- AgCdAlTe3 (Cm), (010) facet, t_film = 4.4 Å: r2SCAN+D4 γ_surf 0.32 J/m2
- Ti3In (I4/mmm), (100) facet, t_film = 8.0 Å: DFT (LDA) (remark: doubtful: it includes the strain energy of another functional's geometry) γ_surf 1.99 J/m2
- Ag2GaAl6 (C2/m), (100) facet, t_film = 8.5 Å: PET-MAD-S 1.6 (machine-learned potential) (remark: doubtful) γ_surf 1.10 J/m2
- CoNiCu2 (P-6m2), (11-20) facet, t_film = 7.4 Å: MACE-MPA-0 (machine-learned potential) γ_surf 1.95 J/m2
- Pt3SeTe5 (P31m), (10-10) facet, t_film = 18.1 Å: DFT-r2SCAN γ_surf 0.80 J/m2
- NiAgCu2 (R3m), (11-20) facet, t_film = 5.3 Å: DFT-HSE06 (remark: doubtful: it includes the strain energy of another functional's geometry) γ_surf 1.13 J/m2
- MgZrSb2 (P-3m1), (10-10) facet, t_film = 7.1 Å: DFT (LDA) (remark: doubtful: it includes the strain energy of another functional's geometry) γ_surf 0.99 J/m2
- RhAsTe (Pca21), (100) facet, t_film = 9.2 Å: PET-OMAD-S+D3(BJ) (machine-learned potential) γ_surf 1.54 J/m2